Within DFT (PBEsol), Zn2SnSiO6 in P21/c is found to have a lattice parameter along the a axis of 5.057 Å, a b of 5.129 Å and a c-axis lattice parameter of 8.957 Å.
The (100) surface of Au$_{3}$CuSn$_{4}$ in C2/m (10.8 Å thin film) was studied in DFT (r2SCAN) (remark: doubtful: it includes the strain energy of another functional's geometry), where its E$_{surf}$ equals 0.9 J/m².